First-principles data

ordered Mg0.4Cd0.6Se (#119), neutral Cd vacancy, at the Cd-rich extreme by r²SCAN+rVV10 => E_f 4.05 eV